Computed values

When the (11$\bar{2}$0) face of HfWN$_{2}$ [P$\bar{6}$m2, No. 187] (5.5 Å thick layer) is calculated with PBEsol, the γ$_{surf}$ is 1.07 J/m².